First-principles data

* In₁₁N₁₂Y (P3m1): hybrid DFT (HSE06) HSE06 conduction-band complexity factor 0.7, HSE06 electron effective mass along the lightest direction 0.10 mₑ, m_e* (HSE06, heaviest direction) 0.13 mₑ, minimum vertical separation between the two lowest conduction bands near the CBM (HSE06) 0.58 eV, assured N_v*K* for electrons (HSE06) 0.7, assured HSE06 electron DOS effective mass 0.09 mₑ
* BiSnSbO6 (P312): DFT (r2SCAN) atomic volume 14 Å³/atom
* Th2Ir3Al (R-3m): DFT (r2SCAN) heat of formation -1.0 eV per atom
* O₁₀Te₂Ti₃ (P-1): hybrid DFT (HSE06) atomic volume 12 Å³/atom
* As₆Co₃Fe₂NaTi₃W₂ (P3m1): DFT (r2SCAN) atomic volume 16 Å³/atom
* Ca₂Lu₃N₄ (R-3m): DFT (r2SCAN) theoretical density 7.42 g/cm³, E_hull (compound itself excluded from the hull) 21 meV per atom, cohesive energy E_c 5.66 eV per atom, density of states at the Fermi energy 0.08 per eV per atom
* MnTe₅ (Cmmm): r²SCAN+rVV10, from the optical spectrum conduction-electron plasma energy 4.74 eV
* Ra3Bi4O12 (Im-3m), spin-orbit: if heavy: Eliashberg theory (on r²SCAN's linear response, with PBEsol's spin-orbit correction) ξ_clean (r²SCAN, incl. spin-orbit coupling correction, if any) 215 nm, λ⟨ω²⟩ (r2SCAN, with any SOC correction) 1098 meV²
* BeHgSe₂ (103) (I-42d): r²SCAN+rVV10 specific surface energy 0.6 J/m²
* C₆HfZr₅ (C2/m): phonons alone in r²SCAN, at 300 K r2SCAN electron mean free path at 300 K 20.9 nm
* BeS₄Sc₂ (Fd-3m), temperature: 300, grain: 20: Boltzmann equation in PET-MAD, on a structure that the potential relaxed and DFT didn't mean phonon thermal conductivity κ_ph at 300 K and 20 nm grain size from the Boltzmann transport equation with a machine-learned interatomic potential 3.88 W/mK
* ordered AlSb₀.₈P₀.₂ (11-26) (R3m): r²SCAN+rVV10 (remark: perhaps lowered by a distortion) specific surface energy 0.9 J/m²